Relaxed structures from a DFT study of interstitial H near the interface of orthorhombic Hf0.5Zr0.5O2(100) on amorphous Al2O3

They can include metastable forms and reference structures, such as a clean host or a free molecule. Learned potentials proposed many of the starting structures, and made any amorphous part.

A periodic cell (Al54HHf25O181Zr25, charge +1), relaxed in r2SCAN:
286
Lattice="11.3069 0 0 0.0483 11.343 0 0 0 24.4208" pbc="T T T"
O 7.115 3.962 0.031
O 6.204 1.593 0.08
O 3.621 8.187 0.105
O 7.505 8.718 0.123
O 4.495 10.775 0.091
O 1.395 3.415 0.168
O 4.696 4.483 0.217
O 8.621 6.131 0.154
O 10.079 10.095 0.373
O 8.998 2.181 0.497
O 11.131 6.464 0.514
O 1.82 10.99 0.522
Zr 6.432 11.089 0.932
Zr 4.141 6.388 1.046
Zr 1.913 1.652 1.136
Zr 8.867 4.256 1.139
Zr 11.099 8.338 1.226
Hf 5.542 3.038 1.448
Hf 1.072 5.073 1.411
Hf 9.878 0.621 1.541
Hf 7.546 7.218 1.499
Hf 3.254 9.732 1.455
O 3.791 1.814 1.802
O 8.176 10.948 1.968
O 10.652 4.041 2.071
O 1.551 8.591 2.063
O 5.93 6.164 2.224
O 9.443 7.918 2.412
O 0.416 1.13 2.494
O 7.311 3.404 2.548
O 2.796 5.633 2.522
O 5.094 10.204 2.466
O 6.07 1.208 2.691
O 3.868 7.991 2.728
O 1.633 3.388 2.778
O 8.37 5.67 2.793
O 10.588 10.255 2.848
O 0.377 6.394 3.107
O 7.099 8.534 3.111
O 2.648 10.93 3.124
O 9.397 1.754 3.217
O 4.877 3.93 3.213
Zr 4.356 0.632 3.712
Zr 8.813 9.651 3.701
Zr 11.148 2.885 3.775
Zr 2.117 7.421 3.783
Zr 6.592 5.12 3.856
Hf 7.559 1.832 4.06
Hf 3.071 4.078 4.102
Hf 9.882 6.359 4.069
Hf 5.329 8.645 4.08
Hf 0.809 10.886 4.09
O 3.176 2.012 4.625
O 0.946 8.85 4.65
O 7.716 11.104 4.625
O 10 4.328 4.66
O 5.443 6.604 4.699
O 0.15 1.264 5.13
O 2.413 5.813 5.131
O 9.216 8.082 5.092
O 4.689 10.377 5.122
O 6.938 3.516 5.175
O 5.798 1.291 5.363
O 1.307 3.542 5.405
O 8.094 5.818 5.394
O 3.554 8.115 5.383
O 10.359 10.356 5.423
O 8.844 2.007 5.826
O 4.344 4.279 5.84
O 11.127 6.551 5.82
O 6.623 8.834 5.813
O 2.087 11.066 5.84
Zr 1.955 1.775 6.396
Zr 8.749 4.065 6.41
Zr 4.227 6.352 6.403
Zr 11.008 8.616 6.397
Zr 6.508 10.886 6.377
Hf 9.986 0.599 6.709
Hf 5.491 2.862 6.725
Hf 0.965 5.132 6.72
Hf 7.767 7.407 6.713
Hf 3.259 9.681 6.736
O 3.785 1.698 7.304
O 10.586 3.967 7.304
O 6.083 6.24 7.259
O 1.54 8.558 7.302
O 8.318 10.809 7.315
O 0.459 1.091 7.742
O 7.255 3.385 7.747
O 2.732 5.642 7.724
O 9.527 7.927 7.773
O 5.049 10.179 7.805
O 6.138 1.126 8.024
O 8.446 5.651 8.029
O 3.907 7.934 8.01
O 10.656 10.182 8.03
O 1.623 3.368 8.05
O 9.406 1.744 8.476
O 4.899 3.967 8.489
O 0.375 6.261 8.474
O 7.169 8.493 8.468
O 2.688 10.785 8.509
Zr 4.381 0.567 9.048
Zr 11.126 2.835 9.038
Zr 6.615 5.146 9.016
Zr 2.125 7.366 9.015
Zr 8.852 9.693 9.072
Hf 0.827 10.798 9.297
Hf 7.596 1.807 9.358
Hf 3.101 3.994 9.358
Hf 9.887 6.364 9.368
Hf 5.378 8.577 9.388
O 5.39 6.534 9.846
O 3.188 1.958 9.949
O 0.936 8.792 9.926
O 10.06 4.324 9.996
O 7.705 11.15 9.969
O 0.186 1.162 10.322
O 7.029 3.538 10.31
O 2.449 5.708 10.263
O 9.302 8.089 10.426
O 4.751 10.314 10.518
O 8.073 5.84 10.646
O 10.302 10.412 10.641
O 5.726 1.341 10.725
O 1.295 3.461 10.726
O 3.535 8.046 10.676
O 6.797 8.884 11.024
O 8.892 1.986 11.14
O 4.377 4.22 11.224
O 11.128 6.591 11.202
O 2.118 10.902 11.2
Zr 1.876 1.539 11.54
Zr 8.62 4.015 11.582
Zr 4.129 6.264 11.648
Zr 11.076 8.736 11.663
Zr 6.515 10.873 11.712
Hf 0.84 5.049 11.893
Hf 7.873 7.461 11.946
Hf 3.405 9.532 12.118
Hf 10.026 0.58 12.172
Hf 5.311 2.723 12.238
O 5.963 6.789 12.371
O 10.417 4.209 12.702
O 2.369 5.936 12.742
O 8.45 10.669 12.715
O 3.407 1.967 12.791
O 1.521 8.534 12.802
O 0.363 1.662 12.936
O 7.076 3.438 12.97
O 11.138 10.366 13.117
O 6.12 0.931 13.225
O 9.696 8.073 13.164
O 5.226 9.788 13.184
O 8.429 5.697 13.275
H 9.386 5.492 13.369
O 3.841 7.698 13.435
O 9.389 2.034 13.88
O 1.349 3.897 13.885
Al 5.638 7.806 13.901
O 7.406 8.235 13.853
O 2.888 10.449 13.902
Al 10.95 2.998 13.954
O 4.402 3.814 14.131
Al 2.12 7.169 14.061
Al 8.672 9.514 14.101
Al 2.872 2.926 14.193
Al 1.218 9.938 14.21
Al 7.894 2.793 14.384
O 0.306 6.378 14.49
O 5.92 6.089 14.803
Al 10.241 7.434 14.821
Al 6.409 0.36 14.862
Al 7.657 5.814 14.952
Al 4.227 9.967 15.022
Al 4.463 5.18 15.207
O 1.576 8.439 15.299
O 7.773 10.562 15.271
Al 0.969 4.965 15.422
O 2.752 5.825 15.353
O 10.049 9.121 15.418
O 6.991 1.852 15.509
O 8.095 4.176 15.488
O 5.285 8.54 15.496
O 2.293 2.195 15.587
O 10.803 3.872 15.6
O 0.79 11.021 15.634
O 5.01 0.012 15.806
O 8.972 6.664 15.796
Al 1.629 0.963 16.529
O 3.244 9.952 16.53
Al 11.032 10.029 16.611
Al 9.396 3.972 16.719
O 4.445 4.9 16.957
Al 6.118 8.165 17.016
Al 2.216 8.659 16.963
Al 8.209 10.316 16.971
Al 7.325 2.005 17.209
O 1.169 5.247 17.237
O 9.073 2.324 17.331
O 6.683 6.448 17.372
O 7.853 8.645 17.354
Al 2.926 5.677 17.496
O 9.803 10.917 17.453
Al 4.33 11.031 17.498
O 7.273 0.306 17.738
Al 8.581 6.917 17.73
O 0.434 1.392 17.778
O 3.111 7.4 17.764
O 0.731 9.212 17.82
O 2.781 0.674 17.851
O 6.437 3.228 17.938
Al 5.937 4.87 17.915
O 5.347 9.449 17.923
O 9.023 5.1 18.019
Al 10.079 1.179 18.302
O 10.35 7.191 18.271
Al 0.227 5.885 18.613
O 5.049 0.306 19.021
Al 1.633 1.118 19.181
O 3.118 5.374 19.309
Al 0.055 8.375 19.315
Al 6.89 0.135 19.456
O 1.235 7.04 19.485
Al 5.01 9.265 19.614
O 1.679 2.877 19.741
O 5.854 4.978 19.672
O 7.988 6.839 19.708
O 10.205 2.176 19.81
O 10.871 4.783 19.812
Al 3.073 7.273 19.768
O 3.228 9.233 19.84
O 8.82 0.23 19.939
O 5.01 7.518 19.851
Al 9.054 5.157 19.976
O 0.522 11.212 19.98
O 9.827 8.935 20.14
Al 3.059 3.905 20.246
O 4.451 2.852 20.311
O 8.11 3.734 20.319
Al 6.312 6.49 20.349
O 6.822 1.646 20.365
Al 0.102 3.245 20.437
Al 6.269 3.399 20.448
O 6.449 10.04 20.351
O 2.749 0.576 20.516
Al 4.428 1.101 20.453
Al 8.605 2.02 20.641
Al 10.251 10.62 20.663
Al 2.058 10.268 20.752
O 0.825 8.968 20.978
Al 8.912 7.728 21.151
O 9.307 6.019 21.576
O 3.044 7.192 21.798
O 2.524 4.313 21.938
O 5.004 0.314 21.962
O 7.742 8.726 22.048
O 0.229 2.778 22.137
O 6.418 6.276 22.08
Al 6.328 10.317 22.103
O 6.211 3.535 22.266
O 8.734 2.079 22.408
O 0.468 6.367 22.437
Al 0.279 8.125 22.411
O 2.785 10.12 22.42
O 10.283 10.6 22.411
O 5.297 8.914 22.545
Al 2.131 5.92 22.639
Al 3.594 8.573 22.8
Al 1.807 2.998 22.923
O 9.873 8.012 22.902
Al 3.651 0.155 23.115
Al 6.585 7.8 23.118
Al 10.06 6.016 23.297
O 2.747 1.618 23.396
Al 7.264 2.5 23.365
Al 10.19 2.478 23.425
Al 6.05 4.99 23.397
Al 8.849 9.604 23.408
O 7.443 10.895 23.376
O 10.04 4.237 23.773
O 0.821 8.953 23.83
Al 0.255 10.694 23.815
O 11.159 1.108 24.232
O 5.92 6.695 24.334
O 2.416 5.846 24.37

A periodic cell (Al54HHf25O181Zr25, net moment 1 μB), relaxed in r2SCAN:
286
Lattice="11.3069 0 0 0.0483 11.343 0 0 0 24.4208" pbc="T T T"
O 6.198 1.6 0.089
O 7.11 3.97 0.05
O 3.62 8.191 0.114
O 7.515 8.71 0.124
O 4.487 10.782 0.098
O 1.389 3.418 0.169
O 4.692 4.489 0.225
O 8.62 6.131 0.162
O 10.079 10.095 0.381
O 8.979 2.183 0.496
O 11.128 6.464 0.517
O 1.814 10.995 0.529
Zr 6.424 11.101 0.948
Zr 1.908 1.658 1.145
Zr 4.14 6.394 1.059
Zr 8.865 4.261 1.152
Zr 11.098 8.336 1.236
Hf 1.072 5.077 1.421
Hf 5.539 3.045 1.461
Hf 7.546 7.222 1.512
Hf 3.251 9.738 1.466
Hf 9.871 0.624 1.553
O 3.787 1.824 1.802
O 8.17 10.95 1.968
O 10.649 4.041 2.075
O 1.551 8.593 2.067
O 5.929 6.169 2.236
O 9.442 7.923 2.418
O 0.412 1.137 2.502
O 2.796 5.637 2.528
O 5.091 10.21 2.47
O 7.31 3.41 2.568
O 6.066 1.215 2.698
O 3.867 7.996 2.737
O 1.629 3.395 2.781
O 8.368 5.674 2.8
O 10.579 10.266 2.856
O 0.374 6.399 3.105
O 7.096 8.54 3.115
O 2.644 10.936 3.126
O 9.389 1.759 3.223
O 4.876 3.936 3.222
Zr 4.354 0.636 3.727
Zr 8.81 9.656 3.719
Zr 11.146 2.89 3.79
Zr 2.116 7.426 3.798
Zr 6.594 5.123 3.874
Hf 7.553 1.841 4.082
Hf 3.068 4.083 4.113
Hf 9.883 6.363 4.083
Hf 5.33 8.645 4.097
Hf 0.804 10.893 4.104
O 3.166 2.016 4.62
O 0.943 8.856 4.648
O 7.71 11.112 4.624
O 9.993 4.329 4.671
O 5.448 6.605 4.715
O 0.141 1.273 5.14
O 2.41 5.818 5.133
O 9.213 8.086 5.094
O 4.688 10.38 5.122
O 6.93 3.527 5.207
O 5.792 1.298 5.363
O 1.303 3.548 5.407
O 8.095 5.821 5.402
O 3.558 8.114 5.39
O 10.36 10.362 5.433
O 8.83 2.012 5.84
O 4.334 4.278 5.844
O 11.128 6.557 5.812
O 6.624 8.836 5.817
O 2.087 11.073 5.837
Zr 1.951 1.781 6.408
Zr 8.745 4.073 6.436
Zr 4.233 6.347 6.427
Zr 11.002 8.621 6.413
Zr 6.504 10.896 6.394
Hf 9.976 0.606 6.735
Hf 0.963 5.14 6.73
Hf 7.758 7.405 6.734
Hf 3.255 9.686 6.743
Hf 5.478 2.863 6.754
O 3.783 1.684 7.29
O 10.583 3.974 7.312
O 6.086 6.23 7.287
O 1.539 8.569 7.291
O 8.319 10.799 7.302
O 0.465 1.087 7.75
O 2.724 5.651 7.721
O 7.246 3.393 7.804
O 9.518 7.937 7.77
O 5.048 10.177 7.798
O 6.141 1.134 8.02
O 8.465 5.646 8.03
O 3.904 7.935 8.013
O 10.652 10.19 8.04
O 1.614 3.374 8.051
O 0.369 6.308 8.444
O 9.404 1.748 8.485
O 4.874 3.968 8.484
O 7.161 8.493 8.473
O 2.683 10.773 8.509
Zr 2.116 7.379 9.019
Zr 4.39 0.545 9.053
Zr 11.126 2.836 9.05
Zr 6.634 5.109 9.058
Zr 8.842 9.706 9.085
Hf 0.824 10.812 9.31
Hf 7.575 1.86 9.414
Hf 3.09 3.996 9.383
Hf 9.898 6.379 9.38
Hf 5.377 8.543 9.406
O 3.187 1.938 9.922
O 5.373 6.512 9.861
O 0.928 8.806 9.923
O 7.703 11.15 9.955
O 10.259 4.405 10.057
O 2.401 5.722 10.247
O 0.174 1.172 10.34
O 9.284 8.098 10.433
O 6.712 3.499 10.493
O 4.739 10.277 10.514
O 8.067 5.829 10.614
O 10.302 10.418 10.649
O 5.703 1.262 10.707
O 1.339 3.44 10.741
O 3.513 8.037 10.683
O 6.789 8.869 11.029
O 8.842 1.938 11.152
O 4.258 4.231 11.242
O 11.125 6.646 11.212
O 2.114 10.898 11.199
Zr 8.596 3.96 11.502
Zr 1.907 1.544 11.552
Zr 4.089 6.254 11.663
Zr 11.07 8.75 11.668
Zr 6.52 10.859 11.706
Hf 0.784 5.041 11.853
Hf 7.867 7.437 11.951
Hf 5.388 2.766 12.149
Hf 3.398 9.532 12.116
Hf 10.043 0.586 12.187
O 5.944 6.78 12.378
O 10.395 4.232 12.733
O 2.297 5.964 12.724
O 8.455 10.673 12.71
O 3.44 1.984 12.762
O 1.515 8.559 12.812
O 0.379 1.679 12.936
O 7.083 3.46 13.007
O 11.135 10.383 13.137
O 6.147 0.942 13.199
O 9.692 8.102 13.174
O 5.214 9.79 13.192
H 9.361 5.39 13.311
O 8.437 5.755 13.285
O 3.828 7.688 13.447
O 7.395 8.251 13.843
O 9.414 2.016 13.899
O 1.353 3.903 13.898
Al 5.632 7.806 13.901
O 2.89 10.466 13.9
Al 10.958 3.012 13.955
O 4.401 3.87 14.104
Al 2.096 7.178 14.06
Al 8.67 9.522 14.091
Al 2.901 2.944 14.161
Al 1.224 9.949 14.211
Al 7.92 2.8 14.378
O 0.297 6.402 14.529
Al 6.42 0.379 14.839
O 5.93 6.111 14.83
Al 10.21 7.432 14.82
Al 7.666 5.812 14.928
Al 4.239 9.98 15.009
Al 4.464 5.202 15.207
O 1.584 8.458 15.304
O 7.781 10.575 15.269
Al 0.972 4.977 15.421
O 2.749 5.842 15.365
O 10.04 9.122 15.437
O 7.011 1.858 15.505
O 8.108 4.185 15.485
O 5.287 8.55 15.498
O 2.355 2.173 15.553
O 10.812 3.88 15.614
O 0.797 11.027 15.643
O 5.032 0.018 15.801
O 8.95 6.673 15.817
Al 1.667 0.969 16.509
O 3.256 9.965 16.526
Al 11.041 10.026 16.612
Al 9.398 3.998 16.713
O 4.446 4.913 16.96
Al 6.126 8.177 17.012
Al 2.227 8.672 16.96
Al 8.226 10.33 16.966
Al 7.331 2.013 17.204
O 1.171 5.246 17.247
O 9.082 2.345 17.316
O 6.673 6.47 17.41
O 7.858 8.664 17.364
Al 2.925 5.686 17.491
O 9.823 10.937 17.463
Al 4.351 11.038 17.49
Al 8.575 6.926 17.733
O 7.3 0.317 17.753
O 2.801 0.68 17.849
O 0.472 1.425 17.759
O 3.104 7.408 17.776
O 0.738 9.212 17.827
O 6.445 3.24 17.929
Al 5.938 4.88 17.919
O 5.347 9.451 17.928
O 9.014 5.106 18.029
Al 10.119 1.221 18.242
O 10.35 7.189 18.284
Al 0.227 5.881 18.62
O 5.062 0.317 19.015
Al 1.653 1.118 19.175
O 3.119 5.375 19.312
Al 0.059 8.374 19.321
Al 6.9 0.128 19.469
O 1.231 7.033 19.501
Al 5.003 9.26 19.615
O 5.862 4.976 19.682
O 7.988 6.845 19.722
O 10.197 2.142 19.795
O 1.678 2.872 19.751
O 10.867 4.765 19.81
Al 3.069 7.272 19.772
O 3.224 9.232 19.845
O 5.003 7.515 19.866
O 8.775 0.2 20.021
Al 9.052 5.155 19.98
O 0.529 11.218 19.977
O 9.835 8.935 20.148
O 4.45 2.86 20.326
O 8.119 3.723 20.326
Al 3.055 3.908 20.251
O 6.805 1.651 20.369
Al 0.09 3.223 20.43
Al 6.312 6.494 20.355
O 6.429 10.037 20.359
O 2.764 0.574 20.512
Al 4.447 1.106 20.453
Al 6.272 3.403 20.466
Al 8.595 1.998 20.647
Al 10.25 10.625 20.669
Al 2.06 10.272 20.755
O 0.83 8.971 20.984
Al 8.913 7.729 21.157
O 9.311 6.018 21.58
O 3.044 7.195 21.809
O 2.516 4.317 21.944
O 5.007 0.318 21.971
O 0.218 2.771 22.134
O 6.419 6.278 22.088
O 7.742 8.73 22.051
Al 6.329 10.317 22.111
O 6.222 3.539 22.282
O 8.734 2.079 22.413
O 0.467 6.373 22.443
Al 0.278 8.132 22.416
O 2.787 10.123 22.424
O 10.299 10.6 22.419
Al 2.129 5.924 22.649
O 5.298 8.916 22.561
Al 3.594 8.577 22.81
Al 1.797 2.998 22.924
O 9.871 8.014 22.905
Al 3.65 0.16 23.118
Al 6.588 7.801 23.126
Al 10.06 6.017 23.305
O 2.738 1.619 23.394
Al 7.277 2.503 23.39
Al 10.184 2.479 23.431
Al 6.049 4.994 23.41
Al 8.849 9.606 23.417
O 7.441 10.895 23.387
O 10.036 4.237 23.779
O 0.821 8.954 23.838
Al 0.255 10.697 23.827
O 11.15 1.114 24.244
O 5.919 6.697 24.343
O 2.414 5.85 24.379

A periodic cell (Al54HHf25O181Zr25, charge -1), relaxed in r2SCAN:
286
Lattice="11.3069 0 0 0.0483 11.343 0 0 0 24.4208" pbc="T T T"
O 6.198 1.59 0.087
O 7.108 3.958 0.052
O 3.619 8.181 0.114
O 7.528 8.69 0.114
O 4.48 10.772 0.092
O 1.388 3.403 0.16
O 4.691 4.478 0.212
O 8.62 6.117 0.155
O 10.08 10.079 0.377
O 8.962 2.171 0.48
O 11.127 6.442 0.505
O 1.808 10.985 0.519
Zr 6.415 11.097 0.945
Zr 1.906 1.645 1.139
Zr 8.862 4.255 1.149
Zr 4.139 6.385 1.053
Zr 11.094 8.31 1.223
Hf 1.075 5.063 1.416
Hf 9.866 0.616 1.547
Hf 5.539 3.041 1.457
Hf 7.54 7.211 1.504
Hf 3.245 9.732 1.461
O 3.783 1.82 1.791
O 8.162 10.945 1.956
O 10.65 4.028 2.06
O 1.54 8.596 2.057
O 5.92 6.16 2.226
O 9.436 7.922 2.411
O 0.406 1.137 2.495
O 2.792 5.637 2.525
O 5.082 10.212 2.468
O 7.304 3.409 2.562
O 6.058 1.215 2.698
O 3.854 8 2.73
O 1.626 3.394 2.78
O 8.362 5.67 2.786
O 10.561 10.28 2.858
O 0.365 6.406 3.082
O 7.083 8.536 3.101
O 2.634 10.943 3.115
O 9.381 1.761 3.209
O 4.866 3.932 3.213
Zr 4.342 0.644 3.727
Zr 8.792 9.664 3.712
Zr 11.138 2.894 3.787
Zr 2.102 7.434 3.79
Zr 6.579 5.132 3.871
Hf 7.548 1.847 4.081
Hf 3.065 4.086 4.116
Hf 9.872 6.377 4.07
Hf 5.316 8.658 4.091
Hf 0.792 10.905 4.101
O 3.161 2.021 4.619
O 0.928 8.867 4.632
O 7.696 11.118 4.616
O 9.989 4.341 4.651
O 5.423 6.618 4.693
O 0.129 1.283 5.134
O 2.397 5.827 5.125
O 9.197 8.101 5.082
O 4.67 10.396 5.12
O 6.921 3.535 5.19
O 5.788 1.309 5.372
O 1.3 3.55 5.403
O 8.079 5.838 5.369
O 3.54 8.134 5.381
O 10.35 10.377 5.432
O 8.827 2.022 5.827
O 4.33 4.293 5.84
O 11.119 6.573 5.784
O 6.606 8.858 5.797
O 2.07 11.086 5.832
Zr 1.939 1.792 6.419
Zr 8.729 4.091 6.422
Zr 4.202 6.373 6.421
Zr 10.996 8.637 6.405
Zr 6.487 10.911 6.402
Hf 9.967 0.622 6.737
Hf 0.951 5.152 6.722
Hf 7.74 7.426 6.71
Hf 5.476 2.88 6.76
Hf 3.242 9.704 6.753
O 6.057 6.261 7.247
O 3.772 1.713 7.292
O 10.57 3.988 7.295
O 1.525 8.588 7.278
O 8.301 10.828 7.3
O 0.443 1.123 7.749
O 2.715 5.663 7.716
O 9.502 7.958 7.745
O 7.244 3.41 7.771
O 5.033 10.202 7.801
O 6.125 1.154 8.042
O 8.424 5.673 7.965
O 3.872 7.962 8.015
O 10.637 10.214 8.035
O 1.6 3.401 8.062
O 0.354 6.313 8.391
O 7.139 8.508 8.447
O 9.386 1.773 8.491
O 4.871 3.979 8.498
O 2.668 10.825 8.493
Zr 6.599 5.17 9.027
Zr 2.086 7.39 9.031
Zr 4.371 0.584 9.071
Zr 11.104 2.886 9.08
Zr 8.828 9.72 9.089
Hf 9.861 6.413 9.324
Hf 0.81 10.854 9.312
Hf 7.589 1.85 9.43
Hf 3.073 4.021 9.4
Hf 5.364 8.573 9.421
O 5.345 6.539 9.834
O 3.175 1.98 9.937
O 0.94 8.864 9.896
O 10.041 4.388 9.985
O 7.676 11.165 9.957
O 0.154 1.212 10.334
O 2.446 5.753 10.26
O 6.975 3.586 10.361
O 9.271 8.122 10.391
O 8.045 5.897 10.527
O 4.723 10.332 10.517
O 10.282 10.449 10.636
O 5.713 1.347 10.731
O 1.275 3.505 10.747
O 3.503 8.072 10.687
O 11.186 6.681 10.978
O 6.768 8.894 11.004
O 8.828 1.988 11.173
O 2.102 10.949 11.191
O 4.333 4.239 11.253
Zr 1.846 1.599 11.553
Zr 11.058 8.778 11.64
Zr 8.592 4.151 11.652
Zr 4.039 6.286 11.687
Zr 6.508 10.861 11.721
Hf 0.667 5.151 11.936
Hf 7.855 7.422 11.956
Hf 3.37 9.558 12.129
Hf 9.993 0.622 12.216
Hf 5.315 2.741 12.235
O 5.879 6.837 12.339
O 10.406 3.956 12.595
O 8.425 10.686 12.723
O 3.402 1.996 12.773
O 2.252 5.965 12.796
O 1.491 8.577 12.804
O 0.403 1.619 12.994
O 7.088 3.371 12.988
O 8.293 5.695 13.077
O 9.632 8.136 13.063
O 11.113 10.385 13.114
O 6.092 0.911 13.232
H 10.843 6.147 13.219
O 5.202 9.77 13.185
O 3.805 7.684 13.456
O 7.376 8.244 13.84
Al 5.617 7.803 13.896
O 2.892 10.514 13.9
O 9.421 1.928 13.954
Al 10.967 2.963 13.981
O 1.339 3.897 13.98
O 4.433 3.783 14.143
Al 8.706 9.466 14.083
Al 2.878 2.926 14.199
Al 2.143 7.128 14.202
Al 1.222 9.947 14.183
Al 7.912 2.705 14.376
Al 10.275 7.199 14.603
Al 7.699 5.732 14.738
Al 6.42 0.302 14.845
O 5.955 6.077 14.8
Al 4.186 9.949 15.046
O 0.509 6.519 15.105
Al 4.551 5.126 15.242
O 1.794 8.545 15.277
O 10.105 8.988 15.335
O 7.808 10.528 15.268
O 8.085 4.123 15.427
O 2.872 5.773 15.435
O 6.997 1.791 15.517
Al 1.003 4.899 15.546
O 5.255 8.518 15.507
O 2.362 2.111 15.57
O 10.797 3.848 15.629
O 0.79 10.979 15.647
O 8.957 6.577 15.685
O 5.087 11.313 15.817
Al 1.69 0.892 16.521
Al 11.04 9.902 16.548
O 3.268 9.981 16.611
Al 9.36 3.962 16.674
O 4.537 4.83 16.995
Al 6.152 8.138 16.992
Al 2.266 8.644 16.981
Al 8.246 10.283 16.958
Al 7.35 1.951 17.207
O 9.097 2.293 17.286
O 1.288 5.06 17.349
O 7.906 8.603 17.305
O 6.693 6.45 17.417
O 9.856 10.864 17.429
Al 3.012 5.624 17.495
Al 4.387 11.036 17.514
Al 8.617 6.862 17.596
O 7.331 0.261 17.765
O 0.501 1.382 17.762
O 3.132 7.361 17.787
O 0.739 9.134 17.804
O 2.843 0.698 17.873
Al 6.035 4.836 17.928
O 5.408 9.421 17.933
O 6.499 3.178 17.971
O 8.957 5.059 17.99
Al 10.144 1.167 18.2
O 10.37 7.09 18.267
Al 0.287 5.811 18.614
O 5.1 0.297 19.026
Al 1.676 1.1 19.18
O 3.183 5.352 19.341
Al 0.065 8.303 19.296
Al 6.931 0.086 19.482
O 1.253 6.981 19.507
Al 5.027 9.217 19.608
O 5.91 4.939 19.686
O 7.998 6.811 19.74
O 10.215 2.082 19.769
O 1.695 2.847 19.772
O 10.856 4.718 19.78
Al 3.095 7.229 19.769
O 3.246 9.202 19.836
O 5.019 7.482 19.881
O 8.793 0.144 20.028
Al 9.051 5.142 19.954
O 0.559 11.183 19.977
O 9.854 8.885 20.129
O 4.475 2.831 20.334
O 8.157 3.685 20.326
Al 3.08 3.881 20.26
O 6.835 1.61 20.383
Al 0.086 3.185 20.41
Al 6.333 6.462 20.353
O 6.436 10.006 20.372
O 2.786 0.544 20.52
Al 4.465 1.08 20.456
Al 6.309 3.365 20.46
Al 8.623 1.956 20.639
Al 2.074 10.237 20.741
Al 10.279 10.575 20.655
O 0.842 8.934 20.969
Al 8.918 7.692 21.14
O 9.334 5.987 21.575
O 3.06 7.171 21.815
O 5.016 0.299 21.978
O 2.532 4.294 21.95
O 7.76 8.703 22.048
O 0.216 2.755 22.124
O 6.426 6.254 22.091
Al 6.332 10.301 22.117
O 6.25 3.513 22.279
O 8.75 2.046 22.407
O 0.48 6.35 22.439
Al 0.287 8.11 22.409
O 2.793 10.095 22.417
O 10.313 10.565 22.408
Al 2.14 5.902 22.646
O 5.31 8.897 22.57
Al 3.606 8.555 22.808
Al 1.794 2.98 22.914
O 9.883 7.986 22.908
Al 3.644 0.141 23.105
Al 6.602 7.778 23.12
Al 10.065 5.997 23.293
O 2.731 1.599 23.386
Al 7.302 2.484 23.398
Al 10.187 2.465 23.422
Al 6.053 4.972 23.401
Al 8.855 9.58 23.408
O 7.447 10.876 23.389
O 10.034 4.22 23.775
O 0.825 8.935 23.833
Al 0.253 10.677 23.822
O 11.143 1.098 24.238
O 5.92 6.687 24.341
O 2.415 5.836 24.378
